Within GGA-PBEsol, NiAgCu$_6$ [Pmm2, no. 25] is found to have a formation enthalpy of 0.08 eV per atom.

Cu$_2$GeS$_3$ [Imm2, no. 44] was studied in DFT-LDA, where its electronic density of states near the Fermi level (within about 0.2 eV) equals 0.106 states/eV per atom.